compound, space group, system, method, remark, result
Cu, Fm-3m, "jump of one solute Pt atom into a neighboring Cu vacancy, 2.53 Å jump with fractional vector 0, 0.5, 0.5", PBEsol + a wind-force scattering model, the same calculation in r2SCAN missed its lab check, "wind effective valence times resistivity, K, with the current parallel to the atomic jump (negative sign for a wind force along the electron flow) -217 μΩ cm"
180° domain wall on (100) in ferroelectric orthorhombic Pca2_1 Hf₀.₅Zr₀.₅O₂ with H substituted for O at the wall, -, "with the tetragonal pattern reversed and the polar layers in register, cations ordered in planes that alternate along c, charge +1, defect at (0.25, 0.75, 0.25) of the non-polar parent's cell, 3-fold O site, one defect per 51 Å² of wall", r²SCAN on r²SCAN+rVV10 geometries, "not checked against measurements; the two domains differ here, though by symmetry they shouldn't; the wall doesn't stay at some places; the wall slides freely from some places; uncorrected for its images' field, which can attract the wall", "E_bind (defect–wall, positive when attractive) 0.383 eV"
AlMe2Cl adsorbed on amorphous SiO2 with 4.1 Si-CH3 per nm², -, "adsorbed as the whole molecule, 0.69 per square nanometre", HSE06-D3//r²SCAN+rVV10, "not checked against measurements; one small patch, and a learned potential made the glass", "adsorption energy relative to half a free dimethylaluminium chloride molecule, [AlMe2Cl]2 -0.34 eV"
(111)-oriented bixbyite Y₂O₃ with 1.5 oxygen atoms per nm² of its clean surface exchanged for chlorine at 2 Cl per O, -, "removal of one surface atom as YCl3(g), 1.94 nm^2 surface supercell", RPBE//r²SCAN+rVV10, not checked against measurements; an upper bound, "energy required for removal at the least strongly held site found, any ligands being taken from the surface 5.74 eV"
low-density a-InGaZnO₄ model with ρ = 5.53 g·cm⁻³, -, "O vacancy holding one H (charge 0; as H on metal; the missing O was bonded to 2 In and 1 Ga; nearest metals Ga at 1.7 Å, In at 2.6 Å, Ga at 2.9 Å, Zn at 3.2 Å and Ga at 3.5 Å)", r2SCAN, not checked against measurements; a learned potential made the glass; it may ionize in a larger cell; this form is never the stable one in HSE06, "standard deviation of the complete electron paramagnetic resonance line shape from hyperfine coupling to indium, gallium and hydrogen nuclei 477.3 mT; standard deviation of the complete electron paramagnetic resonance line shape from hyperfine coupling to all indium, gallium and hydrogen nuclei but the single largest contributor 45.6 mT; spin delocalization (participation ratio, fraction of the ~170-atom cell) 0.060"
the reaction Ru(acac)2(CO)2* → Ru(acac)(CO)2* + acac* on Ru/Si-terminated CsCl-type RuSi(110), -, acac: acetylacetonate, rev-vdW-DF2, this method puts whole depositions too far uphill, "surface reaction energy ΔE, each adsorbate in its own cell -1.67 eV"
gaseous TaI2, -, name: tantalum diiodide, ωB97M-V//ωB97X-D3(BJ), a ground state's spin is unsure, energy of the relaxed cation relative to the cation at the neutral geometry -0.27 eV; negative-ion energy change on relaxing from the neutral's geometry -0.07 eV
Si, "Fd3̄m, #227", "relaxed [100] tensile loading at a fixed hydrostatic pressure of 8 GPa, with the pressurized crystal as the stress and strain reference", r2SCAN, -, ΔH at tensile strain ε = 1% 0.8 meV per atom; ΔH at tensile strain ε = 2.5% 5.3 meV per atom; ΔH at tensile strain ε = 5% 21.3 meV per atom; ΔH at tensile strain ε = 7.5% 48.5 meV per atom; ΔH at tensile strain ε = 10% 86.8 meV per atom; ΔH at tensile strain ε = 12.5% 136.3 meV per atom